ZB gallium monoarsenide, Ga–As defect pair (GaAs–AsGa), charge +1, spin 1/2, about Cs symmetry, nucleus: As with 3 As at 2.47 Å and 1 Ga at 2.52 Å, part of the defect, 2.52 Å from the atom with the most spin
functional: PBEsol on HSE06 geometries
remark: probably depends on the cell's size; sensitive to the k-mesh
CQ(⁷⁵As): -106 MHz
net unpaired spin inside the atomic Voronoi polyhedron: 0.007 electrons

reaction Rh(EtCp)(chd)* → Rh(chd)* + (EtCp)* on Rh(111) precovered with 7.6 CO per nm², 1.57 nm² cell, chd: 1,3-cyclohexadiene
functional: rev-vdW-DF2
remark: this method missed its lab check on clean surfaces' barriers; a lower path may have been missed; DFT didn't follow the whole path
intrinsic activation energy of the surface step, from the adsorbed reactant: 0.43 eV